With DFT-HSE06, we obtain for PtTe (space group R3m) a lowest optical phonon at the zone centre (negative if imaginary) of 78.11 cm⁻¹.
With DFT-HSE06, we obtain for ZrSnS3Se (space group #12) a volume of 24.6 Å³/atom.
With WC, we obtain for KNaHgTe2 (space group #119) a hole mass (harmonic mean over directions) of 0.096 m_e, a shear modulus (Hill average) of 7.81 GPa, a Young's modulus (Hill average) of 21.02 GPa, an elastic constant C11 of 44.90 GPa and an elastic constant C12 of 9.47 GPa.
Calculations on ordered CdSe0.5Te0.5 (space group #160) with DFT (LDA) (remark: doubtful: the gap is so narrow that the bands may be crossed or inverted) yield a calculated smallest direct gap of 0.053 eV.